Calculated properties

## MoW5 (110) surface (#123), 6.7 Å thick film
r2SCAN meta-GGA results
surface energy: 3.54 J m⁻²